First-principles data

* amorphous oxide with a metal composition of In:Ga:Zn = 1:1:4, O atom (bonded to 2 In and 2 Zn; 3.97 Å from the defect) at interstitial H (charge -1; as a hydroxyl; nearest metals Zn at 2.5 Å, Zn at 2.7 Å, Zn at 2.8 Å, Zn at 2.8 Å and Ga at 3.0 Å): DFT (r2SCAN) (remark: not checked against measurements; a learned potential made the glass; metals trap two of the electrons, and in HSE06 such forms are almost never as stable as charge +1; without the cell's charged background, about 0.2 eV higher per unit of positive charge; with the core hole its sign may differ) initial-state O 1s core-level binding energy shift relative to the O average in the defect-free film 0.57 eV, change in the atom's initial-state O 1s binding energy on introducing the defect -0.23 eV
* reaction HI* → H* + I* on Al-terminated γ-TiAl(110) precovered with 7.3 I per nm², simulation cell of 1.37 nm² in the surface plane: r2SCAN+rVV10//rev-vdW-DF2 (remark: the same calculation in rev-vdW-DF2 missed its lab check on clean surfaces' barriers; the surface itself rearranges; the layer rearranges into a lower form than its reference; the layer has a lower arrangement that the search missed; counts from the reactant's rearranged layer; the search may have missed a lower arrangement of the layer; may include a further rebuilding of the surface; the slab's lower magnetic state isn't used) intrinsic activation energy of the surface step, from the adsorbed reactant 0.49 eV
* amorphous In-Ga-Zn oxide (In:Ga:Zn = 2:1:2), O atom (of a hydroxyl; neighbours Ga at 1.92 Å (which has 4 O), In at 2.15 Å (6 O); H at 0.989 Å; 0.99 Å from the defect) at an O vacancy holding two H (charge +2; as one H on metal and a hydroxyl; the missing O was bonded to 1 In, 1 Ga and 1 Zn; nearest metals Ga at 1.7 Å, In at 2.3 Å, Zn at 2.4 Å, In at 3.3 Å and Zn at 3.4 Å): LAK on r2SCAN geometries (remark: such values missed their lab check; a learned potential made the glass; the sign means little, as η is near 1) C_Q (e²qQ/h) of ¹⁷O -5.23 MHz, electric field gradient asymmetry parameter 0.86
* initially bare Cu(110), then modified (added Cl: 8.4 per nm²), recoil ejection of Cu from the surface, kick along the outward normal to the Cu atom, which has 7 Cu-Cu and 2 Cu-Cl bonds to the surface and lies 1.82 Å below the highest atom, 0.72 nm² cell at 0 K: r2SCAN+rVV10 on r2SCAN geometries (remark: the same calculation in r2SCAN missed its lab check on differences between elements' cohesive energies) frozen-geometry removal energy E_rem of neutral Cu 4.78 eV
* adsorbate-free Mo(110), Cl atom (bonded to W) of intact adsorbed WCl5, coverage 0.89 × 10¹⁴ cm⁻²: RPBE ΔSCF on r2SCAN+rVV10 geometries (remark: not checked against measurements; at best metastable, as a reacted form is lower; a charge-transfer final state, so the main line may lie higher) BE(Cl 2p3/2) + Φ(adsorbate-free surface) − BE(Cl 2p3/2, Cl bonded to H in HCl gas) -5.55 eV
* interstitial H near the interface of HfO2 on Ga-terminated GaAs(001), 5.4 Å into the GaAs from interface 2, the lower cation-terminated (001) face of GaAs against HfO2, bonded to 1 As + 1 Ga at charge +1, bonded to 1 Ga at charge -1, Fermi level at the VBM of GaAs, against H2 molecules: HISS (remark: one site in one model; not checked against measurements) formation energy, charge state +1 0.59 eV, formation energy, charge state 0 1.99 eV
* amorphous HfO2 with 6.7 OH/nm², gain peak (mostly the O-H stretch of OH bonded to two Hf; the lower in wavenumber of 2 such) in the infrared difference spectrum (after less before, reacting groups only, field normal to the surface, 20 cm-1 line width) of the step O-HfCl3* + H2O → O-HfCl2(OH)* + HCl (earlier: HfCl4 binds at O-H and loses Cl as HCl), lateral cell size 1.2 nm²: r2SCAN+rVV10 (remark: not checked against measurements; one small patch, and a learned potential made the glass; the product may have lower forms) IR intensity gained per cell (single-line equivalent at equal height) 13 km/mol
* monoclinic gallium sesquioxide, Ca–vacancy complex (CaGa–VO), O site: 3-fold Ga coordination, mean distance 1.91 Å, Ga site: 6-fold O coordination, mean distance 2.00 Å, net moment 0 μB (q = +1) and 1 μB (q = 0): HISS (remark: one charge is never the lowest (negative U); one vibration describes it poorly; the host also self-traps holes; such barriers missed their lab check, and real ones can be far lower) hole capture barrier Eb (classical, CCD, initial charge state q = 0) 1.00 eV
* cubic aluminum monophosphide (AlP) [F-43m, no. 216], under (111)[-1-12] shear, all other stress components relaxed: DFT (r2SCAN) (remark: past the first instability in r2SCAN) shear component of the Cauchy stress at an imposed shear strain of 28% 14.4 GPa, shear component of the Cauchy stress at an imposed shear strain of 31.5% 15.4 GPa, shear component of the Cauchy stress at an imposed shear strain of 32.9% 15.5 GPa, shear component of the Cauchy stress at an imposed shear strain of 35% 15.3 GPa, shear component of the Cauchy stress at an imposed shear strain of 38.5% 13.9 GPa
* defect complex V_O + 2 H near the heterointerface of an amorphous HfO2 film on amorphous InGaZnO4, depth in a-InGaZnO4 = 2.0 Å, relative to interface 2: DFT (r2SCAN) (remark: one site in one model; a nearby site is lower; a lower state of another sort isn't counted; a lower structure may be missing; the passivant doesn't stay bonded at the defect; not checked against measurements) binding energy against dissociation into 2 free H atoms (positive = bound), with charge +2 conserved 5.36 eV, binding energy against dissociation into 2 free H atoms (positive = bound), at EF = EV of amorphous InGaZnO4 8.82 eV, E_bind(2 H) referenced to free atoms, positive for binding, at EF = midgap of a-InGaZnO4 7.31 eV, binding energy of 2 H relative to free atoms (positive = bound), with the Fermi level at the conduction band minimum of amorphous InGaZnO4 5.80 eV
* amorphous oxide with a metal composition of In:Ga:Zn = 2:3:1, O atom (bonded to 3 In and 1 Zn; 2.75 Å from the defect) at an O vacancy holding one H (charge -1; as H on metal; the missing O was bonded to 1 In, 1 Ga and 2 Zn; nearest metals Zn at 1.8 Å, Zn at 1.9 Å, Ga at 2.1 Å, In at 2.4 Å and In at 3.4 Å): DFT (r2SCAN) (remark: not checked against measurements; a learned potential made the glass; metals trap two of the electrons, and in HSE06 such forms are almost never as stable as charge +1; without the cell's charged background, about 0.2 eV higher per unit of positive charge; with the core hole its sign may differ) initial-state O 1s core-level binding energy shift relative to the O average in the defect-free film -0.04 eV, change in the atom's initial-state O 1s binding energy on introducing the defect 0.13 eV
* In2O3 with an amorphous structure, O atom (bonded to 4 In; 3.28 Å from the defect) at interstitial H (charge +1; as a hydroxyl; nearest metals In at 2.6 Å, In at 2.7 Å, In at 3.1 Å, In at 3.3 Å and In at 3.4 Å): DFT (r2SCAN) (remark: such values missed their lab check; a learned potential made the glass; includes a lasting rearrangement of the glass) C_Q (e²qQ/h) of ¹⁷O -1.85 MHz, electric field gradient asymmetry parameter 0.84
* amorphous SiO2 with a surface OH density of 4.1 nm⁻², reaction O-H* + O-P(NMe2)2* → (O)2P(NMe2)* + HNMe2 (later ligand exchange; following O-H* + P(NMe2)3 → O-P(NMe2)2* + HNMe2; the grafted P is bonded to one O of the surface), periodic cell with a 1.45 nm² cross section: r2SCAN+rVV10 (remark: one patch of a glass that a learned potential made) ZPVE correction to the barrier -0.01 eV, zero-point contribution to the reaction energy, products at infinite separation -0.03 eV
* amorphous In-Ga-Zn oxide (In:Ga:Zn = 2:1:3), Zn atom (bonded to 4 O; 3.84 Å from the defect) at an O vacancy holding one H (charge -1; as H on metal; the missing O was bonded to 3 In and 1 Zn; nearest metals In at 2.0 Å, In at 2.1 Å, Zn at 2.4 Å, Zn at 3.2 Å and Zn at 3.2 Å): DFT (r2SCAN) (remark: such values missed their lab check; a learned potential made the glass; it may ionize in a larger cell; metals trap two of the electrons, and in HSE06 such forms are almost never as stable as charge +1; includes a lasting rearrangement of the glass) electric quadrupole interaction constant C_Q(⁶⁷Zn) 21.8 MHz, electric field gradient asymmetry parameter 0.04
* InF3(01-12), ligand transfer F* + HI → I* + HF, which hands I to a top In atom (originally bonded to 6 F), 1.17 nm² cell: rev-vdW-DF2//r2SCAN+rVV10 (remark: not checked against measurements) energy of the most stable bound state found, relative to the separated reactants -1.72 eV, energy change from the most tightly bound state found to the separated products 1.06 eV
* amorphous-phase GeSe2, reaction Ge-Se + HBr → Ge-Br + H-Se of one molecule with one Ge-Se bond, one site chosen for a low-lying TS, d(Ge–Se) = 2.5 Å, ∠Ge–Se–Ge = 93°, 3 Se on the attacked Ge, 2 Ge on the leaving Se: transition-state theory on r2SCAN+rVV10 (remark: not checked against measurements; a learned potential made the glass; may be several orders of magnitude too high; no tunnelling or back reaction) log10 of the first-order rate constant in s⁻¹ at 25 °C for a molecule adjacent to the bond 2.8, log10 of the number of reactions per bond per second at 25 °C when equilibrated with the gas at 1 bar 2.4
* polar orthorhombic (Pca21) Hf0.5Zr0.5O2 with Gd on 12.5% of the cation sites and compensating vacancies on 3.12% of the O sites, (111) film at 0% biaxial strain, one quasi-random Hf14Zr14Gd4O62 cell, uniform polarization reversal with oxygen crossing the cation planes, through Pbcm: DFT (LDA) (remark: not checked against measurements) energy barrier for polarization reversal 166.3 meV per formula unit, energy of the switched state referenced to the as-built state, dopants staying on the same sites 24.2 meV per formula unit, ferroelectric polarization Ps along c, half of the total reversal 2P_s 71.5 μC/cm²
* amorphous In-Ga-Zn oxide (In:Ga:Zn = 5:1:6), In atom (bonded to 6 O; 3.99 Å from the defect) at an O vacancy holding one H (charge -1; as H on metal; the missing O was bonded to 2 In and 2 Zn; nearest metals Zn at 1.8 Å, In at 1.9 Å, In at 1.9 Å, Zn at 2.5 Å and Zn at 3.1 Å): DFT (r2SCAN) (remark: not checked against measurements; a learned potential made the glass; the structure isn't a minimum in HSE06; metals trap two of the electrons, and in HSE06 such forms are almost never as stable as charge +1; without the cell's charged background, about 0.2 eV higher per unit of positive charge; with the core hole its sign may differ) initial-state In 1s core-level binding energy shift relative to the In average in the defect-free film 0.02 eV, change in the atom's initial-state In 1s binding energy on introducing the defect 0.05 eV
* zinc-blende GaAs [F-43m], Ta on Ga's site, charge +1, spin 1/2, about D2d symmetry, nucleus: As with 3 Ga at 2.48 to 2.50 Å and 1 Ta at 2.50 Å, 2.5 Å from the atom with the most spin, mean of 4 alike: r2SCAN on HSE06 geometries CQ(⁷⁵As) -74.9 MHz, Voronoi spin population of the atom 0.004 electrons
* SiMe3Cl adsorbed on hydroxylated α-Al2O3(0001), with 5.1 terminal OH and 5.1 bridging OH per nm², 0.73 intact molecules per nm²: ωB97M-V//r2SCAN+rVV10 (remark: not checked against measurements; at best metastable, as a reacted form is lower in r2SCAN+rVV10) electronic adsorption energy ΔE_ads, exothermic negative -0.45 eV
* F-adsorbed Ru(10-10) (θ = 2.2 F/nm², initially adsorbate-free surface), reaction HF(g) → F(surface) + 1/2 H2(g), lateral cell area of 0.92 nm²: rev-vdW-DF2//r2SCAN+rVV10 (remark: r2SCAN+rVV10 missed its lab check; not fully relaxed; r2SCAN+rVV10's magnetism here may be an artefact) average ΔE of reaction over the coverage range from zero to the present coverage -0.65 eV
* indium gallium oxide (amorphous, 2 In per 1 Ga), In atom (bonded to 6 O; 3.35 Å from the defect) at interstitial H (charge -1; as H on metal; nearest metals In at 1.9 Å, In at 2.0 Å, In at 2.3 Å, Ga at 3.2 Å and In at 3.3 Å): HSE06 on r2SCAN geometries (remark: such values missed their lab check, which had only other elements; a learned potential made the glass; usually not the lowest form at this charge) ¹¹⁵In NMR quadrupolar coupling parameter C_Q -228 MHz
* Janus monolayer Pb2SeTe of SnS type with Pb–Se in the top sublayer and Pb–Te in the bottom sublayer, relaxed from a polar initial structure: DFT-PBEsol (remark: not checked against measurements) armchair lattice constant 4.462 Å, unit-cell length along the zig-zag direction 4.449 Å, thickness between the outermost atomic planes 3.12 Å, cation off-centering along the armchair direction 0.073 Å, 2D in-plane polarisation 60 pC/m, step in the planar-averaged electrostatic potential, upper vacuum minus lower 0.100 V
* gallium mononitride (GaN), Al–B complex (AlGa–BGa), charge +1, Cs symmetry, local vibrational mode: the 6th highest of 10 found about its light atoms, in a phonon gap: DFT (r2SCAN) (remark: further local modes may be missing) vibration angle of the defect's B atom with respect to the c-axis 11 degrees
* cubic AlOs [Pm-3m, no. 221], freestanding 0.48-nm-diameter nanowire oriented along the [100] direction, 4 atoms per unit cell, composition Al2Os2: RPBE on rescaled r2SCAN geometries N(EF) 1.07 states/(eV atom)
* hexagonal elemental silicon (Si) [P63/mmc, no. 194], hexagonal-diamond structure, in shear on (0001) along [2-1-10], other stresses relaxed: RPBE (remark: the same calculation in r2SCAN missed its lab check) ideal shear strength τ_max (first peak of true stress vs. strain) 8.63 GPa
* Si32P4O74 supercell representing PSG with Si/P = 8, reaction P=O + H2 → P(H)-OH of one molecule with one P=O bond, at one representative 1.45 Å bond, attacked P with P–O bond lengths of 1.45, 1.55, 1.58 and 1.58 Å, double-bonded O bound to 1 P: r2SCAN on r2SCAN+rVV10 geometries (remark: not checked against measurements; the glass is a bond-switching model) energy of the pre-reaction complex relative to the gas-phase molecule and the bare glass -0.04 eV
* (Zn, Ta) co-doped BaTiO3 perovskite (1 Zn and 2 Ta on Ti sites per 8 f.u.), lowest-energy configuration found, zero stress, space group Cm, pseudocubic axes with a ≤ b ≤ c: DFT-PBEsol (remark: the same calculation in PBEsol on the r2SCAN+rVV10 structure missed its lab check) ε∞ along a 5.60, b-axis optical permittivity 5.58, cc component of the high-frequency dielectric tensor ε∞ 5.58
* gallium monophosphide (GaP), Cr interstitial defect (Cr_{i}), at the global minimum of its migration energy profile: DFT-PBEsol (remark: not checked against measurements) isotropic elastic dipole in charge state +1 with the Fermi level at the VBM (positive for lattice expansion) 5.6 eV
* amorphous InGaZnO4 with 6.9 OH/nm², band of the O-H stretch of OH bonded to two Zn (one mode per cell) at the reacting site before the step O-H* + AlMe3 → O-AlMe2* + CH4, lateral cell size 1.2 nm²: rev-vdW-DF2 (remark: not checked against measurements; one small patch, and a learned potential made the glass) IR band intensity per simulation cell (electric field along the surface normal) 19 km/mol
* HfN [Fm-3m], Sb on N's site, rich limits set by the pure elements or spontaneous vacancies, ignoring other compounds: PBEsol on r2SCAN geometries (remark: not checked against measurements) Sb impurity formation energy in the Hf-rich limit, referenced to bulk Sb 6.82 eV, Sb impurity formation energy in the N-rich limit, referenced to bulk Sb 8.71 eV
* gas-phase formation of InH3 and SiH3Cl from InH2Cl and SiH4 via ligand exchange: CCSD(T)//ωB97X-D3(BJ) (remark: not checked against measurements) ΔH_rxn at 298 K 41.9 kJ/mol